First-principles data

We ran DFT (PBEsol) on L12 Fe3Pt(111) (4.3 Å thick film) and found that its net spin moment is 2.3 μB/atom. When a two-dimensional (2D) nanosheet of WSeTe [P-3m1, no. 164] (1L) is calculated with r2SCAN+D3(BJ), the cleaving energy is 0.5 J/m2. When ditantalum carbide(11-20) [R-3m, no. 166] (4.6 Å thick film) is calculated with DFT (PBE), the WF is 3.4 eV. When YInN2 [P4/mmm, no. 123] is calculated with rev-vdW-DF2, the mean density of states in a window of roughly ±0.4 eV centred on EF is 0.046 states/eV per atom. When a two-dimensional (2D) nanosheet of Ge2SeTe [P21/m, no. 11] (1L) is calculated with rev-vdW-DF2, the cleaving energy is 0.5 J/m2. We ran DFT (PBE) on a neutral Mg_i center in MgZnGe2O6 [R3, no. 146] (40-atom host supercell, chemical potentials taken from the elemental phases) (remark: doubtful: it includes the strain energy of another functional's geometry) and found that its defect formation enthalpy ΔHf is 2.5 eV. We ran rSCAN on a neutral Al vacancy (site 1 of 3) in Na3LiAl4O8 [C2] (32-atom cell, from the pure elements) (remark: doubtful: it includes the strain energy of another functional's geometry) and found that its defect formation enthalpy ΔHf is 13.1 eV. We ran PET-OMat-S (machine-learned potential) on the (110) surface of Sc2InN3 [I4/mmm] (9.2 Å film) and found that its surface formation energy is 0.9 J/m2. We ran DFT (PBEsol) on Ga2PAs [R3m, no. 160] and found that its lattice constant a is 3.924 Å and its cell length c is 38.41 Å. We ran DFT (PBE) on a neutral V_Ta center (site 2 of 2) in Hf2Ta3C5 [C2/m, no. 12] (30 atoms per supercell) and found that its avg. 1NN radial relaxation around the defect (+ outward, − inward) is 0.090 Å and its maximum host-atom displacement is 0.117 Å. We ran r2SCAN+rVV10 on a two-dimensional (2D) nanosheet of brucite H2MgO2 [P-3m1, no. 164] (4 ML) and found that its cleaving energy is 0.6 J/m2. We ran DFT-LDA on rhombohedral diantimony triselenide (remark: doubtful: the k-points may have missed a band edge, or a crossing of bands) and found that its calculated E_gap (HOMO-LUMO) is 0.108 eV. We ran r2SCAN meta-GGA on N substituting for C (site 1 of 4) in GeSi4C4Sn [P3m1] (1 in 12) and found that its mean density of states in a window of roughly ±0.4 eV centred on EF is 0.172 states/eV per atom. We ran HSE06@PBE on a two-dimensional (2D) nanosheet of BiInSe3 [R3m, no. 160] (3 ML) (remark: doubtful) and found that its electron affinity χ is 5.2 eV. When tetragonal rutile tin(IV) oxide(001) (6.4 Å thick film) is calculated with revPBE+D3(BJ), the ionization potential is 7.1 eV. Measurements on SnO2 (P42/mnm) find an ionisation energy of 7.9 eV (valence band maximum relative to vacuum). When an O_N center (site 1 of 2) in boron nitride [P-6m2, no. 187] (1 of 18 replaced) is calculated with rev-vdW-DF2, the ΔE_sub is 1.4 eV.